Computed values

- low quartz (silica), potassium–carbon defect pair (K_{i}–C_{O}), charge -1: r2SCAN (remark: such values missed their lab check; the frozen core may make Si's shifts 10 to 20% too large) initial-state Si 2p core-level binding energy shift relative to the pristine crystal for an atom 1.6 Å from the defect center -1.55 eV, initial-state Si 2p core-level binding energy shift relative to the pristine crystal for an atom 3.5 Å from the defect center -1.52 eV, initial-state Si 2p core-level binding energy shift relative to the pristine crystal for an atom 4.2 Å from the defect center -0.96 eV, initial-state Si 2p core-level binding energy shift relative to the pristine crystal for an atom 4.4 Å from the defect center -1.62 eV, initial-state Si 2p core-level binding energy shift relative to the pristine crystal for an atom 4.5 Å from the defect center -1.63 eV
- 4H-silicon carbide, vacancy–titanium defect pair (V_{C}–Ti_{Si}), 4H polytype, charge -2, on the C site with 4 Si at 1.88 to 1.90 Å and the Si site with 4 C at 1.88 to 1.89 Å: r2SCAN (remark: such values missed their lab check; the frozen core may make Si's shifts 10 to 20% too large) initial-state Si 2p core-level shift (CLS) in binding energy vs. pristine bulk, mean over 3 atoms 2.1 Å from the defect centre -1.25 eV, initial-state Si 2p core-level binding energy shift relative to the pristine crystal, averaged over 2 atoms at 3.3 Å from the defect center (lower value of 2 inequivalent site types at that distance) -0.87 eV, average initial-state Si 2p core-level shift (CLS, binding-energy scale) from pristine bulk for 2 atoms in the shell 3.3 Å from the defect center, higher in value of the shell's 2 environments -0.78 eV